DFT results

clean surface of InGaZnO4 in the amorphous phase, surface Zn atom (bonded to H and 3 O; 0.9 Å below the adsorbate-free surface's top heavy atom) beside intact adsorbed SiHCl3, θ = 0.86 nm⁻² | r2SCAN+rVV10 (remark: one small patch, and a learned potential made the glass; partly dissociated, with a bond stretched by over 18%; at best metastable, as a reacted form is lower) | length of the Zn–H bond 1.62 Å | shortest Zn-O bond distance 1.83 Å | maximum Zn–O bond length 2.23 Å